First-principles data

TiO₂(B)
functional: LDA
d_min(Ti–first shell): 1.758 angstrom
longest Ti–neighbour distance in the first coordination sphere: 2.102 angstrom

ordered Hf₀.₅Zr₀.₂₅Ti₀.₂₅O₂ (space group Cm)
functional: GGA-PBEsol
d_min(Ti–first shell): 1.922 angstrom
longest Ti–neighbour distance in the first coordination sphere: 2.006 angstrom

TiWO₅ (space group Pm)
functional: r²SCAN
d_min(Ti–first shell): 1.860 angstrom
longest Ti–neighbour distance in the first coordination sphere: 2.141 angstrom

TiW4 (space group C2/m)
functional: GGA-PBE
d_min(Ti–first shell): 2.741 angstrom
longest Ti–neighbour distance in the first coordination sphere: 2.775 angstrom

TiVWGe₆ (space group P2)
functional: GGA-PBE
d_min(Ti–first shell): 2.654 angstrom
longest Ti–neighbour distance in the first coordination sphere: 2.859 angstrom

ordered TiTa₀.₅Nb₀.₅W₂ (space group P2/m)
functional: GGA-PBEsol
d_min(Ti–first shell): 2.742 angstrom
longest Ti–neighbour distance in the first coordination sphere: 2.770 angstrom

ordered TiGe₀.₅Si₁.₅ (space group P2/c)
functional: GGA-PBEsol
d_min(Ti–first shell): 2.551 angstrom
longest Ti–neighbour distance in the first coordination sphere: 3.244 angstrom